Computed values

1. InGaZnO₄ (amorphous, 6.9 surface OH per nm²), surface Ga atom (bonded to 5 O; 4.4 Å below the adsorbate-free surface's top heavy atom) beside intact adsorbed BCl3, surface coverage 0.86 nm⁻²: r2SCAN+rVV10 (remark: one small patch, and a learned potential made the glass; the surface is metastable, as it has a lower form; a bond of the surface opens) minimum Ga–O bond length 1.86 Å, distance from Ga to its farthest bonded O neighbor 2.01 Å